[DFT-HSE06] C5 Hf4 V1, (001) slab, approximately 11 Å thick, {100} in cubic notation (remark: doubtful): mean density of states in a window of roughly ±0.2 eV centred on EF = 0.179 states/eV per atom
[DFT-HSE06] Hf1 Mg1 Sc2 [No. 123]: mean density of states in a window of roughly ±0.2 eV centred on EF = 0.627 states/eV per atom, average electron speed at the Fermi level = 3.379 10⁵ m/s
[DFT-PBEsol] Hf2 N4 Ti1 V1 (11-20) [No. 166], film 7.7 angstroms in thickness: mean density of states in a window of roughly ±0.2 eV centred on EF = 0.549 states/eV per atom, spin polarization near the Fermi level = 4.42 %, max. atomic spin moment ms = 0.503 μ_B
[DFT-r2SCAN] Au6 Cr1 Pd5 (001) [No. 71], film 17.9 angstroms in thickness (remark: not the ground state): mean density of states in a window of roughly ±0.2 eV centred on EF = 0.591 states/eV per atom, spin polarization near the Fermi level = 30.40 %, max. atomic spin moment ms = 3.805 μ_B
[DFT-PBEsol] NbRh5, (100) film, about 8 Å thick, with Hf for the outermost Nb: mean density of states in a window of roughly ±0.2 eV centred on EF = 1.334 states/eV per atom
[DFT (LDA)] CoPt2Ni3 [P-3m1], (10-10) surface, 4.6 Å film: mean density of states in a window of roughly ±0.2 eV centred on EF = 1.800 states/eV per atom, spin polarization near the Fermi level = -69.80 %, max. atomic spin moment ms = 1.975 μ_B
[DFT-r2SCAN] La2 Mg1 (100) [No. 63], film 3.8 angstroms in thickness (remark: doubtful): mean density of states in a window of roughly ±0.2 eV centred on EF = 1.469 states/eV per atom
[DFT-HSE06] CaAuAs [P-6m2], (11-20) surface, 6.5 Å film (remark: doubtful: the k-mesh, or the interpolation on it, may be too coarse): mean density of states in a window of roughly ±0.2 eV centred on EF = 0.155 states/eV per atom
[DFT-r2SCAN] TiPt2Al [P4/mmm], (110) surface, 4.0 Å film: mean density of states in a window of roughly ±0.2 eV centred on EF = 0.710 states/eV per atom
[DFT-HSE06] Mo2 Nb6 Ta1 (100) [No. 12], film 14.6 angstroms in thickness: mean density of states in a window of roughly ±0.2 eV centred on EF = 0.843 states/eV per atom
[DFT-r2SCAN] S4 V3 (010) [No. 12], film 7.9 angstroms in thickness (remark: not the ground state; doubtful): mean density of states in a window of roughly ±0.2 eV centred on EF = 0.270 states/eV per atom, spin polarization near the Fermi level = 83.01 %, max. atomic spin moment ms = 2.086 μ_B
[DFT-r2SCAN] Al1 Co1 Rh1 Ru1 [No. 156]: mean density of states in a window of roughly ±0.2 eV centred on EF = 0.579 states/eV per atom, average electron speed at the Fermi level = 4.224 10⁵ m/s, spin polarization near the Fermi level = -18.61 %, max. atomic spin moment ms = 2.130 μ_B
[vdW-DF3-opt1] Bi1 Hf1 Mg1 (100) [No. 129], film 6.5 angstroms in thickness: mean density of states in a window of roughly ±0.2 eV centred on EF = 0.717 states/eV per atom
[DFT-PBEsol] Ge1 V1 (001) [No. 198], film 4.8 angstroms in thickness: mean density of states in a window of roughly ±0.2 eV centred on EF = 0.767 states/eV per atom
[vdW-DF3-opt2] Cu1 Pd3 Pt2 (110) [No. 123], film 7.8 angstroms in thickness: mean density of states in a window of roughly ±0.2 eV centred on EF = 1.507 states/eV per atom
[DFT-r2SCAN] TiGe2 [P6222], (11-20) surface, 10.6 Å film: mean density of states in a window of roughly ±0.2 eV centred on EF = 0.567 states/eV per atom
[DFT-HSE06] Hf2NbGa, (110) film, about 7 Å thick: mean density of states in a window of roughly ±0.2 eV centred on EF = 0.785 states/eV per atom
[MVS] Zr2AuC [Cmcm]: mean density of states in a window of roughly ±0.2 eV centred on EF = 0.535 states/eV per atom
[DFT-HSE06] Al1 Ga2 Ta1 (100) [No. 139], film 7.6 angstroms in thickness: mean density of states in a window of roughly ±0.2 eV centred on EF = 0.363 states/eV per atom
[r2SCAN+SOC] In1 Sc1 Sr1 [No. 129]: mean density of states in a window of roughly ±0.2 eV centred on EF = 0.351 states/eV per atom
[SG4] Hf3PtAl3Ge2 [P-62m]: mean density of states in a window of roughly ±0.2 eV centred on EF = 0.692 states/eV per atom
[DFT-PBEsol] HfTa3Si2 [Fmm2], (110) surface, 6.6 Å film: mean density of states in a window of roughly ±0.2 eV centred on EF = 0.918 states/eV per atom
[r2SCAN+SOC] ZrPtGe [Pnma], (001) surface, 7.7 Å film: mean density of states in a window of roughly ±0.2 eV centred on EF = 0.594 states/eV per atom
[DFT (LDA)] Mn3B4 [Immm]: mean density of states in a window of roughly ±0.2 eV centred on EF = 0.500 states/eV per atom, spin polarization near the Fermi level = 9.13 %, max. atomic spin moment ms = 2.164 μ_B [measured: ordered moment 0.44 μB (orthorhombic, for Mn, 4.2 K, Mn II site)]